DFT results

LiUI4Cl2 in C2, no. 5 by r²SCAN+rVV10 => mean net atomic charge of Li from Bader analysis 0.90 e, mean net atomic charge of U from Bader analysis 2.14 e, mean net atomic charge of I from Bader analysis -0.44 e, mean net atomic charge of Cl from Bader analysis -0.64 e
Hf2Ni2Pd2InAl in P-4m2 by r²SCAN => mean net atomic charge of Hf from Bader analysis 1.66 e, mean net atomic charge of Ni from Bader analysis -0.92 e, mean net atomic charge of Pd from Bader analysis -1.46 e, mean net atomic charge of In from Bader analysis 0.12 e, mean net atomic charge of Al from Bader analysis 1.32 e
BaMgIn intermetallic in P4/nmm, no. 129 by r²SCAN => mean net atomic charge of Ba from Bader analysis 1.13 e, mean net atomic charge of Mg from Bader analysis 1.21 e, mean net atomic charge of In from Bader analysis -2.34 e
LaFe2Ga intermetallic in Pmma, no. 51 by r²SCAN => mean net atomic charge of La from Bader analysis 1.31 e, mean net atomic charge of Fe from Bader analysis -0.25 e, mean net atomic charge of Ga from Bader analysis -0.81 e